Computed values

With PBEsol + Boltzmann transport, we obtain for Au2ScAl (Fm-3m) (remark: the same calculation in r2SCAN missed its lab check; the phonons aren't converged; the lattice has imaginary phonons at 295 K in one or more functionals) a resistivity due to electron-phonon scattering at 295 K of 39.1 μΩ cm and a resistivity due to electron-phonon scattering at 373 K of 48.7 μΩ cm.